substrate-free Hf₀.₅Zr₀.₅O₂ film with a thickness of 6 cation layers, cut parallel to the (111) plane of the polar Pca21 crystal, Ps along c, interleaved Hf and Zr atomic layers, H⁺(ads) on the negative surface and OH⁻(ads) on the positive, 1 each per 45 Å² cell; r²SCAN+rVV10 (remark: not checked against measurements); surface energy γ (mean of both faces, relative to the crystal and free H2O at 0 K): 1.23 J/m²; E_form from bulk monoclinic P21/c and free molecular H₂O at 0 K: 328.0 meV per cation; total energy of the corresponding bulk phase relative to the bulk m-phase (P21/c): 38.7 meV per cation; formation energy per pair of surface charges from the clean film and H₂O (negative when energetically favoured): -2.656 eV
antipolar Pbca HfO₂ (010) slab in vacuum (4 cation layers), clean slab, indexed to a 10.0 × 5.2 × 5.0 Å bulk cell; LDA on r²SCAN+rVV10 geometries (remark: not checked against measurements; it may have no barrier to the lower form; only metastable); surface energy γ (mean of both faces): 2.00 J/m²; energy with respect to the bulk monoclinic (P21/c) phase: 811.9 meV per cation; absolute vacuum-level difference between the two surfaces: 0.00 eV
substrate-free ZrO₂ film 2 cation layers thick, cut parallel to the (001) plane of the tetragonal P42/nmc crystal, clean slab, indexed to a 3.6 × 3.6 × 5.2 Å bulk cell; PBEsol on r²SCAN+rVV10 geometries (remark: not checked against measurements); surface energy γ (mean of both faces): 1.25 J/m²; energy with respect to the bulk monoclinic (P21/c) phase: 1085.0 meV per cation; total energy of the corresponding bulk phase relative to the bulk m-phase (P21/c): 78.7 meV per cation; absolute vacuum-level difference between the two surfaces: 0.00 eV